crystal & space group & system & functional & remark & result \\
\hline
TaSi2 & P6422 & (11-21) surface, outer planes as cut: Si/TaSi/Si/TaSi at depths of 0.0/0.1/1.5/1.6 Å & rev-vdW-DF2 & not checked against measurements & γ$_{surf}$ 2.69 J/m2 \\
otherwise H-saturated Si(110) surface & - & band of the symmetric C-H stretch of CH3 bonded to Si (one mode per cell) at the reacting site after the step SiH3CH3(g) → SiH2CH3* + H* (at two bonded surface atoms (bare Si and bare Si)), slab model with a cell area of 1.3 nm² & r²SCAN+rVV10 & the product may have lower forms & mean internuclear distance r of the bonds taking part in the stretch 1.093 Å; longitudinal Cartesian force constant between the bonded atoms 30.4 eV/Å² \\
N/Ti-terminated TiN(100) with adsorbed Ti(NH)F$_2$ & - & - & rev-vdW-DF2 & - & d$_{min}$(Ti–N), adsorbate Ti to surface N 1.97 Å; nearest-neighbor distance from adsorbate Ti to surface Ti 2.84 Å; d$_{min}$(F–Ti), adsorbate F to surface Ti 2.15 Å; d$_{min}$(N–Ti), adsorbate N to surface Ti 2.07 Å; maximum Ti–F bond distance in the adsorbate 1.91 Å; Ti–N bond length in the adsorbate 1.81 Å \\
In3AlAs4 & P-43m & Na on In's site, an ordered alloy & DD-RSH-CAM & a further charge may be stable & minimum stable charge q$_{min}$ -2 e \\
HCl(ads) → Cl(ads) + H(ads) on Mo(110) at 8.0 nm⁻² N precoverage & - & periodic surface cell of 1.12 square nanometres & r²SCAN+rVV10//rev-vdW-DF2 & not checked against measurements; an adsorbed state may be short-lived & ΔE of reaction with adsorbates at infinite separation -1.29 eV \\
amorphous InGaZnO$_4$ (a-InGaZnO$_4$) & - & Zn atom (neighbours O at 1.92, 1.96 and 1.99 Å; H at 2.11 Å; nearest metal In at 2.79 Å; 2.11 Å from the defect) at an O vacancy holding one H (charge 0; as H on metal; the missing O was bonded to 1 In and 3 Zn; nearest metals In at 1.6 Å, Zn at 2.2 Å, Zn at 2.3 Å, Zn at 3.0 Å and In at 3.2 Å) & HSE06 on r²SCAN geometries & a learned potential made the glass; it may ionize in a larger cell; this form is never the stable one in HSE06 & s-projected atomic spin population (PAW sphere) 0.030 electrons; spin-up minus spin-down p occupancy of the atom's PAW sphere 0.032 electrons; d-orbital spin population in the atom's PAW sphere 0.012 electrons \\
TiSi$_2$ & No. 70 & off-stoichiometric, +0.2 at.% Si, cell setting with c > b > a & PBEsol + dilute-defect thermodynamics & the same calculation in r2SCAN missed its lab check on diffusion in compounds & Q$_{eff}$ for Si vacancy-mediated diffusion, ∥ b, 300 °C (E$_f$ + E$_m$) 4.16 eV; Q$_{eff}$ for Ti vacancy-mediated diffusion, ∥ b, 300 °C (E$_f$ + E$_m$) 4.48 eV; effective Arrhenius activation energy at 300 °C for interstitial diffusion of Si along [010], defect formation included 1.89 eV; effective Arrhenius activation energy at 300 °C for interstitial diffusion of Ti along [010], defect formation included 7.01 eV \\
bare RuAl(110) surface & - & N atom (in C6H18N3Si; bonded to 2 C and Si, and to Ru of the surface) of reacted SiH(NMe2)3 (split into C6H18N3Si (on Ru) and H (on Ru)), coverage 1.00 × 10¹⁴ cm⁻² & RPBE ΔSCF on r²SCAN+rVV10 geometries & its lab check passed, but had no case like this; other products may be lower & N 1s core-level binding energy relative to E$_F$ (calibrated against one experimental peak) 398.80 eV \\
monoclinic ZrO$_2$ & No. 14 & aluminum on the zirconium site, charge +1, spin 1, about C1 symmetry, nucleus: O with 3 Zr at 2.15 to 2.23 Å, 2.6 Å from the atom with the most spin & DD-PBE0 on HSE06 geometries & a lower, rearranged state exists & a$_{iso}$(¹⁷O) -22.6 MHz; oxygen-17 anisotropic hyperfine constant b, defined by A∥ = a + 2b -58.4 MHz; oxygen-17 quadrupole coupling constant (QCC) -12.4 MHz; Voronoi spin population of the atom 0.757 electrons \\
non-crystalline MgSiO$_3$ & - & reaction Si-O + HF → Si-F + H-O of one molecule with one Si-O bond, one reaction site chosen for a low transition state: 1.59 Å bond, attacked Si 4-fold coordinated by O, leaving O linked to 1 Si and 2 Mg, making angles of 90° and 135° with the bond & r²SCAN+rVV10 & a learned potential made the glass; other bonds change too; the highest of 2 saddles; the attacked bond doesn't fully break; counted from a lower form of the glass & ZPE(TS) − ZPE(free gas) − ZPE(empty glass) 0.09 eV \\
alpha-Al$_2$O$_3$ & No. 167 & hydrogen–vacancy complex (H$_{\mathrm{i}}$–v$_{\mathrm{O}}$), net charge -3 e & r²SCAN & such values missed their lab check & O 1s binding energy shift relative to defect-free bulk in the initial-state approximation (single atom 3.0 Å from the defect centre) -2.21 eV; O 1s binding energy shift relative to defect-free bulk in the initial-state approximation (single atom 3.3 Å from the defect centre) -1.75 eV; O 1s binding energy shift relative to defect-free bulk in the initial-state approximation (single atom 3.9 Å from the defect centre) -1.96 eV; O 1s binding energy shift relative to defect-free bulk in the initial-state approximation (single atom 5.6 Å from the defect centre) -1.58 eV \\
tetragonal (P42/nmc) HfO2 with Sc on 12.5% of the cation sites and compensating vacancies on 3.12% of the O sites & - & stress-free, one quasi-random Hf28Sc4O62 cell & HSE06 on r²SCAN+rVV10 geometries & the same calculation in r2SCAN+rVV10 missed its lab check; the tetragonal cell is distorted, and is tetragonal only on average & ΔE relative to the polar Pca2_1 phase 11.1 meV per formula unit \\